Computed values

Calculations on the point defect Sc$_{\mathrm{Zr}}$ in tetragonal CoZr$_2$ (I4/mcm) (1 out of 16) with r2SCAN meta-GGA yield a DOS within ~0.4 eV of E$_F$ of 1.020 states/eV per atom.
With r2SCAN meta-GGA, we obtain for orthorhombic Ge$_2$PdPt (Pmn2$_1$) a mass density of 11.39 g cm⁻³, an average distance from each atom to its closest neighbor of 2.486 angstrom, a lattice parameter a of 3.655 angstrom, a length of lattice vector b of 5.762 angstrom, a unit-cell edge length c of 6.188 angstrom and a mean nearest-neighbour (NN) distance of platinum for a coordination number of 10 of 2.743 angstrom.
With r2SCANh, we obtain for rhombohedral F$_6$MoV (R$\bar{3}$) a calculated widest band gap in the vicinity of the Fermi level of 1.806 eV, a calculated HOMO-LUMO energy gap ΔE$_{HL}$ of 1.806 eV and a maximum atom-resolved spin moment of 1.990 μ_B.
Calculations on tetragonal CN$_4$Ti$_5$ (I4/mmm) with HSE06 hybrid DFT yield a calculated E$_g$ of 0.0 eV.
With r2SCAN meta-GGA, we obtain for a (110)-oriented surface of monoclinic CFLaN$_2$ (P2$_1$/m) (6.3 Å thin film) a surface energy of 0.6 J m-2.
Calculations on the point defect v$_{\mathrm{Ga}}^{×}$ (site 1 of 4) in rhombohedral As$_2$Ga$_3$Sb (R3) (24 atoms/cell) with HSE06 hybrid DFT (remark: doubtful: the moment doesn't fit the electron count, so bands are partly filled on this k-mesh) yield a calculated HOMO-LUMO energy gap ΔE$_{HL}$ of 0.000 eV, a total spin moment per cell of 0.750 μ_B and a maximum atom-resolved spin moment of 0.111 μ_B.
Calculations on the (001) surface of IrPtGe2 (P21/m) (6.2 Å film) with r2SCAN meta-GGA yield a DOS within ~0.2 eV of E$_F$ of 0.391 states/eV per atom.
With GGA-PBEsol, we obtain for the point defect Au$_{\mathrm{Ni}}$ in Heusler GeLiNi$_2$ (1 out of 16) a substitutional energy of 0.7 eV.
Calculations on a (110)-oriented surface of monoclinic Nb$_2$O$_7$Sr$_2$ (C2/m) (11.2 Å thin film) with GGA-PBEsol yield a surface energy of 0.6 J m-2.
With HSE06 hybrid DFT, we obtain for ScCoTiSi2 (C2/m) a DOS within ~0.2 eV of E$_F$ of 0.287 states/eV per atom.
Calculations on a (100)-oriented surface of tetragonal CuInNi$_2$ (I$\bar{4}$m2) (5.6 Å thin film) with r2SCAN meta-GGA yield a surface energy of 1.7 J m-2.
Calculations on the point defect Fe$_{\mathrm{Co}}$ (site 2 of 3) in trigonal AlCo$_4$W (P$\bar{3}$m1) (1 out of 24) with r2SCAN meta-GGA (remark: doubtful) yield a substitutional energy of 0.0 eV.